Computed values

PBEsol on HSE06 geometries gives the (C_N + Be_Al) complex in AlN (aluminium nitride) (charge +1, spin 1/2, about Cs symmetry, nucleus: Al with 3 N at 1.86 to 1.88 Å and 1 C at 1.94 Å, 1.94 Å from the atom with the most spin) (remark: this charge is never the stable one; the isotropic part lacks core polarization) an isotropic component of the aluminum-27 hyperfine interaction of -16.9 MHz and a ²⁷Al anisotropic hyperfine constant b (A∥ = a + 2b) of -0.46 MHz.
HSE06 predicts that the (Ga_Al + F_O) complex in theta-aluminium oxide (C2/m, monoclinic) (charge 0, spin 1/2, on the Al site with 4 O at a mean 1.77 Å and the O site with 3 Al at a mean 1.83 Å, about Cs symmetry, nucleus: Al with 6 O at 1.82 to 2.02 Å, 3.25 Å from the atom with the most spin, mean of 2 alike) (remark: this charge is never the stable one; the isotropic part lacks core polarization) has an isotropic component of the aluminum-27 hyperfine interaction of 21.6 MHz and a ²⁷Al anisotropic hyperfine constant b (A∥ = a + 2b) of 1.09 MHz.